Computed values

crystal & space group & case & method & result \\
\hline
alpha-molybdenum disilicide & - & (100) facet, 4.8 Å thick layer & DFT (LDA) & density of states within about 0.2 eV of the Fermi level 0.842 states/eV per atom \\
Ti$_4$AgCu & P4/mmm & - & r2SCAN+rVV10 & density of states within about 0.2 eV of the Fermi level 0.550 states/eV per atom \\
CrO2 & - & (001) film, about 7 Å thick, with S for the outermost O & DFT-PBEsol & density of states within about 0.2 eV of the Fermi level 0.334 states/eV per atom; spin polarisation near the Fermi level 95.92 %; largest spin moment on one atom 2.618 μB \\
beta-tin & - & (110) facet, 6.3 Å thick layer & DFT-PBE & density of states within about 0.2 eV of the Fermi level 1.032 states/eV per atom \\